First-principles data

- NaBiHf2O6 (P4/mmm): SevenNet-0+D3(BJ) (machine-learned potential) single-crystal elastic constant C44 51.41 GPa, isotropic Poisson ratio (VRH) 0.315, longitudinal acoustic velocity (polycrystalline average) 5.617 km/s, polycrystalline transverse sound velocity 2.922 km/s, elastic-constant Debye temperature TD 407.7 K
- Ni5Si3 (Cmmm): MACE-MPA-0 (machine-learned potential) compression modulus 183 GPa